At the r2SCAN+rVV10 level, a 2-atom antimony cluster supported on β-Si3N4(10-10) bearing 4.5 NH2 and 4.5 NH per square nanometre (lowest total energy among the structures sampled, no cluster-surface reaction) (remark: this method missed its lab check; may include a change of the surface itself) shows a per-atom dissociation energy of the supported cluster into isolated adatoms of 1.39 eV, a dissociation energy for loss of one atom as an isolated adatom of 2.79 eV and a per-atom atomisation energy of the adsorbed cluster into gas-phase atoms, leaving the clean slab of 1.81 eV. At the r2SCAN+rVV10 level, Re_4/c-TaN(100) (clean surface, distorted cubic substrate) (lowest total energy among the structures sampled, no cluster-surface reaction) (remark: this method missed its lab check; rests on an intact structure that is metastable against reacting with the surface; the program warned about an electronic state; the slab's magnetism may be an artefact; a soft, vacancy-free slab, unlike the real crystal) shows a per-atom dissociation energy of the supported cluster into isolated adatoms of 1.36 eV, a dissociation energy for loss of one atom as an isolated adatom of 2.22 eV, an energy per atom relative to the bulk metal of 2.35 eV, a per-atom atomisation energy of the adsorbed cluster into gas-phase atoms, leaving the clean slab of 5.61 eV and a fragmentation energy into adsorbed clusters of 2 and 2 atoms of 2.58 eV.